formula	space group	functional	theoretical Eg^dir [eV]	mh* (harmonic average over directions) [m_e]
rhombohedral Ge4SSe2Te	No. 160	hybrid DFT (HSE06)	0.892	0.361